First-principles data

At the r2SCAN meta-GGA level, Ca3PdPt8 (R-3m, rhombohedral) shows an interband ε2 (3 eV) of 10 and an interband ε2 (5 eV) of 5.5.
According to r2SCAN meta-GGA, B2HfRh5Sc2 (P4/mbm, tetragonal) has an interband ε2 (3 eV) of 14 and an interband ε2 (5 eV) of 14.
At the r2SCAN+rVV10 level, C8H24Br3N4O4Pd (C2, monoclinic) shows an interband ε2 (0.5 eV) of 0.00, an interband ε2 (0.75 eV) of 0.00, an interband ε2 (1 eV) of 0.00, an interband ε2 (1.25 eV) of 0.01, an interband ε2 (1.5 eV) of 0.08 and an interband ε2 (2 eV) of 0.13.
According to r2SCAN meta-GGA, HoNi2B2 (C2/c) has an interband ε2 (0.5 eV) of 57, an interband ε2 (0.75 eV) of 42, an interband ε2 (1 eV) of 32, an interband ε2 (1.25 eV) of 22, an interband ε2 (1.5 eV) of 22 and an interband ε2 (2 eV) of 15.
At the r2SCAN meta-GGA level, BiP4Sc6 (Cmcm, orthorhombic) shows an interband ε2 (0.5 eV) of 30, an interband ε2 (0.75 eV) of 15, an interband ε2 (1 eV) of 11, an interband ε2 (1.25 eV) of 9.2, an interband ε2 (1.5 eV) of 9.0 and an interband ε2 (2 eV) of 14.
According to r2SCAN meta-GGA, Mn2Fe (Cmcm) has an interband ε2 (3 eV) of 16 and an interband ε2 (5 eV) of 7.7.
At the r2SCAN meta-GGA level, W3NiRh4 (I4/mmm) shows an interband ε2 (3 eV) of 30 and an interband ε2 (5 eV) of 11.
According to r2SCAN meta-GGA, NaO8Rh3Tl2 (R3m, rhombohedral) has an interband ε2 (0.5 eV) of 19, an interband ε2 (0.75 eV) of 19, an interband ε2 (1 eV) of 12, an interband ε2 (1.25 eV) of 4.9, an interband ε2 (1.5 eV) of 4.3 and an interband ε2 (2 eV) of 2.2.
According to r2SCAN meta-GGA, LaMgRh (Pnma) has an interband ε2 (0.5 eV) of 76, an interband ε2 (0.75 eV) of 53, an interband ε2 (1 eV) of 42, an interband ε2 (1.25 eV) of 29, an interband ε2 (1.5 eV) of 23 and an interband ε2 (2 eV) of 20.
At the r2SCAN meta-GGA level, AgAl3Au4Ca2 (P-4m2, tetragonal) shows an interband ε2 (0.5 eV) of 96, an interband ε2 (0.75 eV) of 49, an interband ε2 (1 eV) of 31, an interband ε2 (1.25 eV) of 28, an interband ε2 (1.5 eV) of 25 and an interband ε2 (2 eV) of 11.
At the r2SCAN meta-GGA level, Sr2NiSi3 (Pmm2) shows an interband ε2 (3 eV) of 11 and an interband ε2 (5 eV) of 7.0.
According to r2SCAN meta-GGA, Rh5GaSn2 (Pbam) has an interband ε2 (3 eV) of 12 and an interband ε2 (5 eV) of 7.9.
According to r2SCAN meta-GGA, GaHfZn2Zr (Amm2, orthorhombic) has an interband ε2 (0.5 eV) of 46, an interband ε2 (0.75 eV) of 41, an interband ε2 (1 eV) of 38, an interband ε2 (1.25 eV) of 29, an interband ε2 (1.5 eV) of 21 and an interband ε2 (2 eV) of 20.
According to r2SCAN+rVV10, La5Te4S (I4/mmm) has an interband ε2 (0.5 eV) of 37, an interband ε2 (0.75 eV) of 26, an interband ε2 (1 eV) of 9.0, an interband ε2 (1.25 eV) of 4.9, an interband ε2 (1.5 eV) of 3.5 and an interband ε2 (2 eV) of 3.5.
At the r2SCAN meta-GGA level, Ca2Ni3 (Immm, orthorhombic) shows an interband ε2 (3 eV) of 9.2 and an interband ε2 (5 eV) of 4.8.
According to r2SCAN meta-GGA, In4Sr5 (C2/m, monoclinic) has an interband ε2 (0.5 eV) of 48, an interband ε2 (0.75 eV) of 18, an interband ε2 (1 eV) of 17, an interband ε2 (1.25 eV) of 22, an interband ε2 (1.5 eV) of 22 and an interband ε2 (2 eV) of 12.